First-principles data

PET-OMAD-S (machine-learned potential) gives Hf₅NbAl₂C₄ (P3m1) a lowest optical phonon at the zone centre (negative if imaginary) of 42.72 cm⁻¹.
EAM (force field) gives Pt₂FeNi (Imm2) (remark: doubtful: it relaxed to a cell whose proportions differ from the given one's by over 8%) a lowest optical phonon at the zone centre (negative if imaginary) of 58.88 cm⁻¹.